Simulation summary

Calculations on HfCu2Zn (P4/mmm) with DFT (PBEsol) yield a wavenumber of the lowest-lying optical phonon at the Brillouin zone centre (negative if imaginary) of 80.53 cm^-1.